triclinic Ag1 F6 Ti1 (space group P$\bar{1}$, #2), neutral F vacancy (site 1 of 3), supercell size: 32 atoms
functional: PBEsol
net spin magnetic moment per cell: 3 Bohr magnetons
maximum site-projected spin moment: 0.535 Bohr magnetons